DFT results

Ir (space group Fm3̄m), randomly distributed substitutional Rh on Ir sites, defect-to-lattice-site ratio 5.8:100
functional: r²SCAN on PBEsol geometries
rough share of the projected density of states at the Fermi level (on Ir): 93 %
rough share of the projected density of states at the Fermi level (on Rh): 7 %